Simulation summary

anatase (TiO2), Mn at the Ti position (Mn_Ti), charge -1, spin 2, about D2d symmetry, nucleus: Mn with 6 O at 1.90 to 2.02 Å, part of the defect and with the most spin by HSE06 (remark: transition-metal guests' couplings missed their lab check; the orbital term is left out, and may be large) → smallest-magnitude principal value of the ⁵⁵Mn hyperfine tensor -119 MHz, principal value of A(⁵⁵Mn) with the second-largest magnitude -119 MHz, A(⁵⁵Mn) principal value of largest magnitude -220 MHz, contact hyperfine coupling of manganese-55 arising from core spin polarization -241 MHz
cassiterite (SnO2), Mn at the Sn position (Mn_Sn), charge +1, spin 2, about C2v symmetry, nucleus: Mn with 6 O at 1.85 to 2.05 Å, part of the defect and with the most spin by HSE06 (remark: transition-metal guests' couplings missed their lab check; the orbital term is left out, and may be large) → smallest-magnitude principal value of the ⁵⁵Mn hyperfine tensor -92.0 MHz, principal value of A(⁵⁵Mn) with the second-largest magnitude -104 MHz, A(⁵⁵Mn) principal value of largest magnitude -105 MHz, contact hyperfine coupling of manganese-55 arising from core spin polarization -192 MHz